Calculated properties

Formula & Symmetry & Method & Formation energy [eV per atom] \\
\hline
CuNbO3 & C2/m & r²SCAN+U & -2.25 \\